Computed values

Calculations on Si(OSiH₃)₂(OH)–OSiH₃ + H2O (aqueous Si–O cleavage, SiO₂ cluster model) (associative reaction in pure water with 3 more waters included explicitly) with r2SCAN-D4/SMD//B3LYP-D4 (remark: this method missed its lab check) yield a Gibbs energy ΔG of the post-reactive complex relative to the reactants at infinite separation (25 °C) of 18.7 kJ/mol.